hydrogen-passivated silicon (001) 2×1 surface at −1.5% strain parallel to the surface, reaction SiCl2(g) + H* → SiHCl2* (insertion in a surface bond) at a surface Si atom, in-plane supercell area 2.29 nm² by rev-vdW-DF2//r²SCAN+rVV10 (remark: not checked against measurements) → activation barrier from the adsorbed state 0.62 eV, saddle-point energy relative to the separated reactants 0.11 eV, ΔE‡_rev 1.82 eV, overall reaction barrier, maximum energy rise from any state to a subsequent state 0.62 eV
α-cristobalite SiO$_{2}$(101) terminated by 4.9 non-geminal single silanol groups per nm², reaction O-SiMe3* + Hf(NEtMe)4 → O-Hf(NEtMe)3* + SiMe3(NEtMe) (inhibitor's displacement; following O-H* + SiMe3(NMe2) → O-SiMe3* + HNMe2; the grafted Si is bonded to one O of the surface), in-plane supercell area 1.63 nm² by ωB97M-V//r²SCAN+rVV10 (remark: not checked against measurements; a higher saddle may lie on the way) → activation barrier from the adsorbed state 2.23 eV, saddle-point energy relative to the separated reactants 1.06 eV
adsorbate-free Si(001)-(2×1) surface whose three outermost layers are germanium, reaction SiH2Cl2(g) → SiHCl2* + H* (dissociative adsorption) at the two atoms of one dimer (bare Ge and bare Ge), in-plane supercell area 2.36 nm² by rev-vdW-DF2//r²SCAN+rVV10 (remark: r2SCAN+rVV10 missed its lab check on barriers) → activation barrier from the adsorbed state 0.70 eV, saddle-point energy relative to the separated reactants 0.33 eV, ΔE‡_rev 1.64 eV, overall reaction barrier, maximum energy rise from any state to a subsequent state 0.70 eV